First-principles data

optB88-vdW//r2SCAN+rVV10 run on Si₀.₅Ge₀.₅(100)(2×1) at 1 ML H coverage (one H on each dimer atom), reaction Si-H* + Hf(NMe2)4 → Si-NMe2* + HfH(NMe2)3 (Hf(NMe2)4 = tetrakis(dimethylamido)hafnium), 1.22 nm² cell (remark: not checked against measurements; one random arrangement of the alloy) finished: reaction energy from the separated reactants to the separated products = 0.34 eV